{"compound": "Ru9Al3B8", "space_group": "P-62m, hexagonal", "method": "r²SCAN", "second-order elastic constant C11 [GPa]": 456, "second-order elastic constant C12 [GPa]": 227, "second-order elastic constant C13 [GPa]": 166, "second-order elastic constant C33 [GPa]": 540, "second-order elastic constant C44 [GPa]": 146}
{"compound": "V2MoB6", "space_group": "P6/mmm, hexagonal", "method": "r²SCAN", "unscreened plasma energy of the conduction electrons [eV]": 5.64, "smallest eigenvalue of the unscreened plasma frequency tensor [eV]": 5.08, "plasmonic quality factor −ε_1/ε_2 at 633 nm": 0.91, "solar absorptance of an opaque sample [%]": 32, "visible transmittance T_vis at a film thickness of 10 nm [%]": 28, "spectral width of the indefinite-permittivity range [eV]": 0.00}
{"compound": "C13H9BrN4", "space_group": "Cc", "method": "r²SCAN+rVV10 shifted to the HSE06 gap", "static index of refraction (electronic only)": 1.87, "electronic contribution to the dielectric constant": 3.50, "n at 589 nm": 1.95, "long-wavelength birefringence": 0.629, "optical anisotropy Δn (589 nm)": 0.752, "Abbe number": 14}
{"compound": "Zr2CoPdCu", "space_group": "P21/m, monoclinic", "method": "r²SCAN", "Zr 4d orbital occupancy per atom": 3.1, "zirconium 4d band centre (filled states only, Fermi level at zero) [eV]": -2.39, "Co 3d orbital occupancy per atom": 7.9, "cobalt 3d band centre (filled states only, Fermi level at zero) [eV]": -2.18, "Pd 4d orbital occupancy per atom": 9.2, "palladium 4d band centre (filled states only, Fermi level at zero) [eV]": -4.01}
{"compound": "GaCr3N2", "space_group": "Cmcm, orthorhombic", "method": "r²SCAN", "largest spin magnetic moment in an atom-centered sphere [μB]": 2.27, "energy by which the best altermagnetic configuration is favored over the best non-altermagnetic one [meV per magnetic atom]": -74}
{"compound": "Rb2PbCd2Te4", "space_group": "C2/m", "method": "HSE06", "calculated E_g^dir [eV]": 2.07, "calculated fundamental gap including spin–orbit effects [eV]": 1.59, "calculated smallest direct gap including spin–orbit coupling (SOC) [eV]": 1.76}
{"compound": "K4BrCl3", "space_group": "Cmmm", "method": "r²SCAN+rVV10", "nearest-neighbour K–Cl distance [angstrom]": 3.11, "nearest-neighbour K–Br distance [angstrom]": 3.21}
{"compound": "C13H15NO3", "space_group": "P-1, triclinic", "method": "r²SCAN+rVV10", "ΔH_f [eV/atom]": -0.23}